Task: estimate the DFT-PBEsol result for CsOsF<sub>6</sub> in No. 166 (using the FrOsF<sub>6</sub> cell parameters).
Answer: largest spin moment on one atom 1.589 μB

Task: estimate the r²SCAN+rVV10 result for Mn<sub>3</sub>Co<sub>4</sub>Si in No. 139.
Answer: formation energy -0.35 eV per atom

Task: estimate the DFT-PBEsol result for Mg<sub>5</sub>TiGa<sub>2</sub> in No. 21.
Answer: formation energy -0.03 eV per atom

Q: What does DFT-r2SCAN give for Na<sub>2</sub>BaSnBr<sub>6</sub> in No. 146?
A: The density is 3.771 g/cm³, the mean distance to the nearest neighbour is 2.951 Å, the lattice constant a is 7.690 Å, the lattice constant c is 20.16 Å and the mean distance from the Ba site to its 6 nearest neighbours is 3.239 Å.